Calculated properties

1. PrNiZn(20$\bar{2}$1) (space group P$\bar{6}$2m), spin-unpolarized: r²SCAN surface energy γ 1.13 J/m²